{"compound": "SiH3 on the Ni-precovered (7.8 atoms nm⁻²), Ni/Si-terminated NiSi(111) surface", "system": "1.16 nm² cell", "method": "rev-vdW-DF2", "remark": "an adsorbed state may be short-lived", "net Bader charge on the adsorbate [e]": 0.10, "work function change on adsorption [eV]": 0.04, "highest harmonic wavenumber of the adsorbate [cm-1]": 2130}
{"compound": "AlH(CH3) adsorbed on Al/Ni-terminated NiAl(110) precovered with 3.0 (EtCp) per nm²", "system": "1.64 nm² cell", "method": "rev-vdW-DF2", "remark": "an adsorbed state may be short-lived", "net Bader charge on the adsorbate [e]": 0.50, "work function change on adsorption [eV]": -0.09, "highest harmonic wavenumber of the adsorbate [cm-1]": 3002}
{"compound": "ZnEt2 adsorbed on β-Si3N4(0001) with 6.0 Cl and 6.0 NH per nm²", "system": "coverage 0.67 per nm², intact", "method": "r2SCAN+rVV10", "remark": "at best metastable, as a reacted form is lower in r2SCAN+rVV10", "net Bader charge on the adsorbate [e]": 0.00, "vacuum level shift on adsorption [eV]": 0.02}
{"compound": "CH3CH adsorbed on η2-CuAl(001) terminated by Al and Cu (axes b < c < a)", "method": "rev-vdW-DF2", "net Bader charge on the adsorbate [e]": -1.29, "work function change on adsorption (one adsorbate per 1.23 nm²) [eV]": 0.10, "highest harmonic wavenumber of the adsorbate [cm-1]": 2946}
{"compound": "CF4/monolayer WS2, freestanding", "system": "coverage 0.72 per nm², intact", "method": "r2SCAN+rVV10", "net Bader charge on the adsorbate [e]": -0.02, "vacuum level shift on adsorption [eV]": -0.03}
{"compound": "AlH(CH3)2 adsorbed on the Al/Sc-terminated (111) surface of Al3Sc precovered with 2.5 Me-amd per nm²", "system": "2.03 nm² cell, Me-amd: N,N'-dimethylacetamidinate", "method": "rev-vdW-DF2", "net Bader charge on the adsorbate [e]": -0.70, "work function change on adsorption [eV]": 0.49, "highest harmonic wavenumber of the adsorbate [cm-1]": 3025}
{"compound": "H2O2 adsorbed on Ir(111) precovered with 2.9 PF3 per nm²", "system": "1.03 nm² cell", "method": "rev-vdW-DF2", "net Bader charge on the adsorbate [e]": 0.03, "work function change on adsorption [eV]": -0.02, "highest harmonic wavenumber of the adsorbate [cm-1]": 3465}
{"compound": "Ru(CH2CHCHCH2)(PhEt) adsorbed on Ru(10-15) precovered with 5.9 O per nm²", "system": "1.69 nm² cell, PhEt: ethylbenzene", "method": "rev-vdW-DF2", "remark": "the layer rearranges into a higher form than its reference, and a lower one may exist; the search may have missed a lower arrangement of the layer", "net Bader charge on the adsorbate [e]": -0.21, "work function change on adsorption [eV]": -0.96, "highest harmonic wavenumber of the adsorbate [cm-1]": 3090}
{"compound": "Si2Cl6 adsorbed on bare Cu(100)", "system": "coverage 0.99 per nm², intact", "method": "r2SCAN+rVV10", "remark": "at best metastable, as a reacted form is lower in r2SCAN+rVV10", "net Bader charge on the adsorbate [e]": -0.08, "work function change on adsorption [eV]": -0.59}
{"compound": "acetic acid adsorbed on fluorinated α-Al2O3(0001), with 5.1 terminal F and 5.1 bridging F per nm²", "system": "coverage 0.73 per nm², intact", "method": "r2SCAN+rVV10", "remark": "a bond of the surface opens", "net Bader charge on the adsorbate [e]": 0.02, "vacuum level shift on adsorption [eV]": -1.34}
{"compound": "SiH3SiHSiH3 adsorbed on Si-terminated MnP-type RhSi(011) (axes b < a < c) precovered with 10.1 F per nm²", "system": "1.58 nm² cell", "method": "rev-vdW-DF2", "remark": "the surface itself rearranges; an adsorbed state may be short-lived; the layer has a lower arrangement that the search missed; may include a further rebuilding of the surface", "net Bader charge on the adsorbate [e]": 0.78, "work function change on adsorption [eV]": -0.58, "highest harmonic wavenumber of the adsorbate [cm-1]": 2200}
{"compound": "Hf(N(CH3)2)2Cp(NH) adsorbed on Hf/N-terminated HfN(100)", "method": "rev-vdW-DF2", "net Bader charge on the adsorbate [e]": -1.08, "work function change on adsorption (one adsorbate per 1.54 nm²) [eV]": 0.10, "highest harmonic wavenumber of the adsorbate [cm-1]": 3424}
{"compound": "SiH2Cl adsorbed on the F-precovered (14.5 nm⁻²), Si-terminated (112) surface of tetragonal WSi2", "system": "1.24 nm² cell", "method": "rev-vdW-DF2", "remark": "the surface itself rearranges; the layer rearranges into a lower form than its reference; the layer has a lower arrangement that the search missed; may include a further rebuilding of the surface", "net Bader charge on the adsorbate [e]": 0.25, "work function change on adsorption [eV]": -0.12, "highest harmonic wavenumber of the adsorbate [cm-1]": 2224}
{"compound": "SiH3CH3(ads) on NiSi2(111) (Si-term., 5.2 CH3/nm² preadsorbed)", "system": "1.15 nm² cell", "method": "rev-vdW-DF2", "net Bader charge on the adsorbate [e]": -0.02, "work function change on adsorption [eV]": 0.01, "highest harmonic wavenumber of the adsorbate [cm-1]": 3020}
{"compound": "HCOO adsorbed on Mo(321) precovered with 5.4 I per nm²", "system": "1.11 nm² cell", "method": "rev-vdW-DF2", "remark": "the layer rearranges into a higher form than its reference, and a lower one may exist", "net Bader charge on the adsorbate [e]": -0.72, "work function change on adsorption [eV]": -0.17, "highest harmonic wavenumber of the adsorbate [cm-1]": 2973}
{"compound": "SiF4 adsorbed on aminated monoclinic HfO2(001), with 3.8 bridging NH2 and 3.8 bridging OH per nm²", "system": "coverage 0.95 per nm², intact", "method": "r2SCAN+rVV10", "remark": "the surface is metastable, as it has a lower form", "net Bader charge on the adsorbate [e]": -0.06, "vacuum level shift on adsorption [eV]": 1.24}